MgTiAgTl (space group F-43m) (on the lattice of MgHfAgTl) was studied in PBE, where its lowest ω_opt(Γ) (< 0 if imaginary) equals 72.45 cm-1.
Within MACE-MPA-0 (machine-learned potential), AlC2ScZn (space group #115) is found to have a lowest ω_opt(Γ) (< 0 if imaginary) of 71.28 cm-1.
Within PET-OMat-S (machine-learned potential), hcp scandium (space group #194) (pressure: 1.5 GPa) is found to have a lowest ω_opt(Γ) (< 0 if imaginary) of 127.0 cm-1.
CuAlTe2 (space group P3m1) (+1% biaxial strain in the (0001) plane, other dimensions held) was studied in PET-MAD-S 1.6+D3(BJ) (machine-learned potential), where its lowest ω_opt(Γ) (< 0 if imaginary) equals 43.51 cm-1.
AlC7Hf6 (space group #166) was studied in SevenNet-0 (machine-learned potential), where its lowest ω_opt(Γ) (< 0 if imaginary) equals 53.11 cm-1.
CrMnO3 (space group R-3) was studied in MACE-MPA-0 (machine-learned potential), where its lowest ω_opt(Γ) (< 0 if imaginary) equals 101.9 cm-1.
CGeK4S6 (space group #8) (cell parameters taken from Ag4GeCS6) was studied in PBE, where its lowest ω_opt(Γ) (< 0 if imaginary) equals 32.88 cm-1, its direction-averaged optical dielectric constant equals 3.807 and its zero-frequency electronic refractive index (directional average) equals 1.951.
Within GFN1-xTB (tight binding), Ga4NP3 (space group #38) is found to have a lowest ω_opt(Γ) (< 0 if imaginary) of 69.64 cm-1.
Within vdW-DF, ordered In0.5Ga0.5P (space group #156) is found to have a lowest ω_opt(Γ) (< 0 if imaginary) of 60.86 cm-1.
AsPRu (space group #31) was studied in PET-MAD-S 1.6+D3(BJ) (machine-learned potential), where its lowest ω_opt(Γ) (< 0 if imaginary) equals 128.2 cm-1.
Within PET-MAD-S 1.6 (machine-learned potential), delta-AuSn (space group P63/mmc) (-1% uniaxial strain along [11-20]) is found to have a lowest ω_opt(Γ) (< 0 if imaginary) of 46.08 cm-1.
Bi2NPPb4 (space group #38) was studied in PET-MAD-S 1.6 (machine-learned potential), where its lowest ω_opt(Γ) (< 0 if imaginary) equals -159.3 cm-1.
Within PBEsol, ordered W0.5Mo0.5 (space group #65) (biaxially strained by +1.6% in the (100) plane) is found to have a lowest ω_opt(Γ) (< 0 if imaginary) of 142.1 cm-1.
Within PBEsol, Cu2H2Th (space group #191) is found to have a lowest ω_opt(Γ) (< 0 if imaginary) of 83.43 cm-1.
chalcopyrite AGS (space group #122) was studied in PET-OMAD-S (machine-learned potential), where its lowest ω_opt(Γ) (< 0 if imaginary) equals 35.23 cm-1.
hcp ruthenium metal (space group #194) (biaxially strained by -0.5% in the (0001) plane) was studied in EAM (force field), where its lowest ω_opt(Γ) (< 0 if imaginary) equals 154.2 cm-1.
Within PBE, ordered MgS0.5Te0.5 (space group #156) (biaxially strained by -2.4% in the (11-20) plane) is found to have a lowest ω_opt(Γ) (< 0 if imaginary) of 60.76 cm-1.
Within LDA, Ge4Pb3Si (space group #215) is found to have a lowest ω_opt(Γ) (< 0 if imaginary) of 29.68 cm-1.
Within PET-OMat-S (machine-learned potential), ordered Zr0.5Ti0.5TaSi2 (space group #47) is found to have a lowest ω_opt(Γ) (< 0 if imaginary) of -56.86 cm-1.
Within PET-OMat-S (machine-learned potential), CoMn3Ni2P3 (space group #38) is found to have a lowest ω_opt(Γ) (< 0 if imaginary) of 139.8 cm-1.
Within SevenNet-0 (machine-learned potential), ordered Sn1.5Si1.5N4 (space group #5) is found to have a lowest ω_opt(Γ) (< 0 if imaginary) of 91.34 cm-1.
ordered Cd0.5Hg0.5Se0.5Te0.5 (space group #156) (-1.5% strain along [0001], no Poisson relaxation) was studied in PET-OMAD-S (machine-learned potential), where its lowest ω_opt(Γ) (< 0 if imaginary) equals 16.12 cm-1.
Within GFN1-xTB (tight binding), ordered Si0.5Ge0.5 (space group #160) is found to have a lowest ω_opt(Γ) (< 0 if imaginary) of 70.41 cm-1.
Within PBE, HfNiSi (space group #216) is found to have a lowest ω_opt(Γ) (< 0 if imaginary) of 234.2 cm-1.